Simulation summary

## erbium/Cd₂SeTe(110) Schottky junction
r2SCAN meta-GGA results
interface energy: -2.83 J/m²

## film of cubic calcium telluride (100) on monoclinic tantalum pentoxide (111)
r2SCAN+rVV10 with HSE06 band edges results
valence offset (film less substrate): 3.53 eV
conduction offset (film less substrate): 0.87 eV

## InGaAs (In content 25%)–AlAsP (P content 62.5%) heterointerface on a (110) GaAs substrate
HSE06 + spin-orbit coupling results
electron barrier from the first layer into the second: 0.098 eV
hole barrier from the first layer into the second: 0.912 eV
calculated first layer's gap: 0.976 eV
calculated second layer's gap: 1.986 eV

## film of cubic cadmium sulfide (110) on ilmenite-type calcium stannate (011̄2)
r2SCAN+rVV10 with HSE06 band edges results
valence offset (film less substrate): 1.21 eV
conduction offset (film less substrate): -1.48 eV

## tantalum digermanide/zinc oxide (0001) Schottky junction
r2SCAN meta-GGA results
interface energy: 0.90 J/m²

## InAsP (P content 37.5%)–InGaAs (In content 43.75%) heterointerface on a (001) InP substrate
HSE06 + spin-orbit coupling results
electron barrier from the first layer into the second: -0.005 eV
hole barrier from the first layer into the second: -0.065 eV
calculated first layer's gap: 0.697 eV
calculated second layer's gap: 0.627 eV

## orthorhombic Ti₃B₄(001)/orthorhombic germanium selenide (100) junction
r2SCAN+rVV10 results
remark: this method failed a lab check: work of separation
work of separation: 1.97 J/m²

## Te in place of N at the interface of TiN(111) on GaN(10-10), 0.76×10¹⁴ per cm²
r2SCAN meta-GGA results
remark: the contact is strongly strained; the reference site may not be converged; an idealized interface; this method failed its lab check on Si and Ge
segregation energy (from the interior of GaN): -2.15 eV
segregation energy (from the interior of TiN): -4.79 eV

## PtTe on ZnS(110)
r2SCAN with HSE06 band edges results
remark: this method failed its lab check
electron barrier: 1.81 eV
hole barrier: 1.55 eV

## amorphous P₀.₈Ti₀.₂O₂.₄/4H-SiC
r2SCAN with hybrid band edges results
remark: a learned potential made the glass
hole barrier: 0.764 eV

## C-type gadolinium oxide (110)/cubic xenon(110) junction
r2SCAN+rVV10 results
work of separation: 0.19 J/m²
shortest distance across: 3.36 Å
interface dipole: 0.14 eV

## palladium(111)–zinc metatitanate (101̄4) (ilmenite type) interface
r2SCAN+rVV10 results
remark: this method failed a lab check: a work of adhesion's change between two substrates
work of separation: 1.30 J/m²
work of adhesion (at most twice the metal's surface energy): 1.30 J/m²
contact angle: 108 degrees